compound  space group  method  result
nickel oxide (NiO2)  P6_3mc  r²SCAN+U+rVV10 and r²SCAN+U  electron Frohlich coupling 0.265; electron polaron binding 22 meV; electron polaron mass 0.90 m_e; hole Frohlich coupling 0.587; hole polaron binding 50 meV; hole polaron mass 4.3 m_e
KTbS2  R-3m  r²SCAN+rVV10 and r²SCAN  electron Frohlich coupling 1.94; electron polaron binding 72 meV; electron polaron mass 0.82 m_e; hole Frohlich coupling 2.26; hole polaron binding 84 meV; hole polaron mass 1.3 m_e
aluminate sodalite Sr4Al6O12S  -  r2SCAN  electron Frohlich coupling 3.78; electron polaron binding 143 meV; electron polaron mass 1.0 m_e; mean longitudinal polar phonon 36 meV
IrP3O9  P-1  r2SCAN  electron Frohlich coupling 2.76; electron polaron binding 278 meV; electron polaron mass 4.3 m_e; hole Frohlich coupling 4.74; mean longitudinal polar phonon 97 meV
BaLaBS4  P2_1/m  r2SCAN  electron Frohlich coupling 3.09; electron polaron binding 77 meV; electron polaron mass 1.8 m_e; hole Frohlich coupling 3.39; hole polaron binding 89 meV; mean longitudinal polar phonon 24 meV
Bi3Al5O12  Ia-3d  r2SCAN  electron Frohlich coupling 4.74; electron polaron binding 287 meV; electron polaron mass 7.9 m_e; hole Frohlich coupling 3.63; hole polaron binding 216 meV; hole polaron mass 3.0 m_e
yttrium tungsten nitride (YWN3)  Pmc2_1  r2SCAN  electron Frohlich coupling 0.925; electron polaron binding 68 meV; electron polaron mass 0.75 m_e; hole Frohlich coupling 1.23; hole polaron binding 90 meV; hole polaron mass 1.5 m_e
ScAl(BO3)2  R-3  r2SCAN  electron Frohlich coupling 5.10; electron polaron binding 481 meV; hole Frohlich coupling 3.65; hole polaron binding 338 meV; hole polaron mass 4.9 m_e; mean longitudinal polar phonon 88 meV
scheelite SrWO4  I4_1/a  r2SCAN  electron Frohlich coupling 5.87; hole Frohlich coupling 5.93; mean longitudinal polar phonon 48 meV
lanthanum yttrium oxide (La3YO6)  R-3  r2SCAN  electron Frohlich coupling 2.15; electron polaron binding 147 meV; electron polaron mass 0.93 m_e; mean longitudinal polar phonon 66 meV
Ba5HfN4F2  Amm2  r2SCAN  electron Frohlich coupling 1.67; electron polaron binding 77 meV; electron polaron mass 0.81 m_e; hole Frohlich coupling 2.62; hole polaron binding 123 meV; hole polaron mass 2.5 m_e
copper magnesium gallium selenide (CuMg2GaSe4)  I-42m  r2SCAN  electron Frohlich coupling 0.370; electron polaron binding 13 meV; electron polaron mass 0.18 m_e; hole Frohlich coupling 0.984; hole polaron binding 36 meV; mean longitudinal polar phonon 36 meV
BiInTeO6  P-31c  r2SCAN  electron Frohlich coupling 2.04; electron polaron binding 111 meV; electron polaron mass 0.74 m_e; hole Frohlich coupling 2.39; hole polaron binding 131 meV; hole polaron mass 1.1 m_e
ordered BeTe0.6Se0.4  I-4m2  r2SCAN  electron Frohlich coupling 0.343; electron polaron binding 22 meV; hole Frohlich coupling 0.345; hole polaron binding 22 meV; hole polaron mass 0.44 m_e; mean longitudinal polar phonon 62 meV
Ba2ZnSe2F2  P-4m2  r2SCAN  electron Frohlich coupling 1.73; electron polaron binding 52 meV; electron polaron mass 0.45 m_e; hole Frohlich coupling 4.31; hole polaron binding 136 meV; mean longitudinal polar phonon 29 meV
(C4H10N2)(C6H6O2)  P-1  r²SCAN+rVV10 and r²SCAN  electron Frohlich coupling 2.61; electron polaron binding 168 meV; hole Frohlich coupling 3.78; mean longitudinal polar phonon 63 meV